monoclinic MgBe$_{2}$ZnSe$_{3}$S in Cm, monoclinic by PET-OMat-S (machine-learned potential) → transverse speed of sound in a polycrystal 2.890 km/s, elastic Debye temperature 351.8 K
monoclinic Ag$_{4}$TiTe$_{3}$S in Cm, monoclinic by PET-OMat-S (machine-learned potential) → transverse speed of sound in a polycrystal 1.494 km/s, elastic Debye temperature 164.1 K
tetragonal AgNi$_{2}$VS$_{4}$ in P-42m, tetragonal by PBEsol → transverse speed of sound in a polycrystal 1.917 km/s, elastic Debye temperature 237.7 K
orthorhombic HfPdNiCu in Pmmm, orthorhombic by PBEsol → transverse speed of sound in a polycrystal 2.051 km/s, elastic Debye temperature 285.4 K
monoclinic Rb$_{5}$HBr$_{3}$F in Cm, monoclinic by HSE06 → transverse speed of sound in a polycrystal 1.389 km/s, elastic Debye temperature 139.7 K
orthorhombic Hf$_{2}$TaIrO$_{8}$ in Cmm2, orthorhombic by r2SCAN → transverse speed of sound in a polycrystal 3.034 km/s, elastic Debye temperature 443.6 K
monoclinic Mg$_{4}$VPAs$_{6}$ in Cm, monoclinic by PBEsol → transverse speed of sound in a polycrystal 1.745 km/s, elastic Debye temperature 202.6 K
orthorhombic GeSi$_{7}$ in Amm2, orthorhombic by PBEsol → transverse speed of sound in a polycrystal 4.697 km/s, elastic Debye temperature 567.1 K
Sc4PAsBi2 in P2/m by PBEsol → transverse speed of sound in a polycrystal 2.300 km/s, elastic Debye temperature 272.2 K
tetragonal MoRhAl in I4mm, tetragonal by PBEsol → transverse speed of sound in a polycrystal 3.662 km/s, elastic Debye temperature 503.3 K
rhombohedral Al$_{4}$P$_{3}$As in R3m, rhombohedral by PBEsol → transverse speed of sound in a polycrystal 4.029 km/s, elastic Debye temperature 483.7 K
monoclinic Rh$_{10}$SnPb in C2/m, monoclinic by PET-OMAD-S (machine-learned potential) → transverse speed of sound in a polycrystal 2.846 km/s, elastic Debye temperature 387.1 K
Na4H2O2BrCl in Pm by SevenNet-0 (machine-learned potential) → transverse speed of sound in a polycrystal 1.865 km/s, elastic Debye temperature 243.7 K
La2Ga2Te3Se in Pm by PET-OMat-S (machine-learned potential) → transverse speed of sound in a polycrystal 2.176 km/s, elastic Debye temperature 235.2 K
SrCdSn2O6 in R3 by r2SCAN → transverse speed of sound in a polycrystal 2.816 km/s, elastic Debye temperature 391.0 K
monoclinic MgCdZn$_{2}$Te$_{3}$S in Cm, monoclinic by PET-OMAD-S (machine-learned potential) → transverse speed of sound in a polycrystal 1.879 km/s, elastic Debye temperature 206.2 K
triclinic NaLi$_{3}$Zn$_{2}$Ge$_{2}$Se$_{8}$ in P1, triclinic by r2SCAN → transverse speed of sound in a polycrystal 1.940 km/s, elastic Debye temperature 222.8 K
orthorhombic MgRuGa in Pmmm, orthorhombic by HISS → transverse speed of sound in a polycrystal 3.145 km/s, elastic Debye temperature 400.0 K
orthorhombic cobalt monoboride in Cmcm, orthorhombic by PBEsol → transverse speed of sound in a polycrystal 4.545 km/s, elastic Debye temperature 768.4 K; vs experiment: CoB (Pnma): Debye temperature = 696 K (calorimetric, low-temperature specific heat)
Hf3Ru2Fe in P4/mmm by PBEsol → transverse speed of sound in a polycrystal 2.624 km/s, elastic Debye temperature 346.2 K
triclinic Ag$_{2}$Zn$_{2}$In$_{2}$Se$_{5}$S in P1, triclinic by PBEsol (remark: doubtful: it relaxed to a cell whose proportions differ from the given one's by over 8%) → transverse speed of sound in a polycrystal 1.818 km/s, elastic Debye temperature 208.5 K
orthorhombic Ta$_{3}$Au in Cmmm, orthorhombic by r2SCAN → transverse speed of sound in a polycrystal 1.835 km/s, elastic Debye temperature 236.1 K
orthorhombic CaAgIn$_{2}$ in Cmcm, orthorhombic by PBEsol → transverse speed of sound in a polycrystal 2.206 km/s, elastic Debye temperature 255.3 K
orthorhombic Hf$_{6}$Nb$_{2}$VIn$_{3}$ in Cmmm, orthorhombic by PBEsol → transverse speed of sound in a polycrystal 2.047 km/s, elastic Debye temperature 251.6 K